| Compound | Symmetry | Theory | Result |
|---|---|---|---|
| orthorhombic vanadium molybdenum silicide V6Mo5Si | Immm, orthorhombic | r2SCAN | real part of the dielectric function at 633 nm -2.5; dielectric loss factor ε″ at 633 nm wavelength 32 |
| monoclinic strontium uranium oxide Sr2UO5 | P2_1/c, monoclinic | r2SCAN | elastic tensor component C11 161 GPa; elastic tensor component C12 68.2 GPa; elastic tensor component C13 55.3 GPa; elastic tensor component C22 162 GPa; elastic tensor component C23 65.1 GPa; elastic tensor component C33 168 GPa |
| monoclinic Hf-Ir compound HfIr | P2_1/m, monoclinic | r2SCAN | L* value 76; redness (a*) 1; color parameter b* 5; CIELAB chroma C* 5 |
| monoclinic LuSbI6 | C2, monoclinic | r2SCAN+rVV10 | calculated Eg (direct) 2.70 eV; calculated band gap including spin-orbit coupling 2.34 eV |